Calculated properties

DFT-HSE06 predicts that the Vac(As) defect in gallium monoarsenide (charge 0, spin 1/2, about Cs symmetry, nucleus: As with 4 Ga at 2.44 to 2.51 Å, 5.99 Å from the atom with the most spin, mean of 2 alike) (remark: this charge is never the stable one) has a quadrupole coupling eQVzz/h of ⁷⁵As of -22.9 MHz, a field-gradient asymmetry η of 0.87, a net spin on the atom (in its Voronoi cell) of 0.025 electrons, a net s spin on the atom (in its PAW sphere) of 0.005 electrons and a net p spin on the atom (in its PAW sphere) of 0.010 electrons.